Computed values

tetragonal ordered Ga0.5Al0.5P [P-4m2] by DFT-PBE => hole mass (harmonic mean over directions) 0.278 m_e